{"formula": "SrGeS2", "sg": "R-3m", "xc": "DD-r2SCANH", "theoretical band-gap energy [eV]": 2.5}
{"formula": "Ta2Cu", "sg": "Fmmm", "xc": "HSE06", "D(E) averaged from about 0.2 eV below to about 0.2 eV above EF [states/eV per atom]": 0.567, "mean carrier speed at the Fermi energy [10⁵ m/s]": 5.417, "polycrystalline shear modulus in the Voigt-Reuss-Hill approximation [GPa]": 57.38, "Young's modulus (Voigt–Reuss–Hill average) [GPa]": 155.4, "isotropic Poisson ratio (VRH)": 0.354, "longitudinal sound velocity vl (polycrystalline) [km/s]": 4.172}
{"formula": "orthorhombic BiSnAu3Sb", "sg": "Cmcm", "xc": "HISS", "remark": "doubtful: this method may have relaxed the cell to another structure than the given one", "cell volume per atom [Å3/atom]": 24}
{"formula": "Zr6Ga2FeN3", "sg": "C2/m", "xc": "HSE06", "D(E) averaged from about 0.4 eV below to about 0.4 eV above EF [states/eV per atom]": 0.309, "spin polarization near the Fermi level [%]": 10.87, "highest spin magnetic moment among all atomic sites [Bohr magnetons]": 3.013}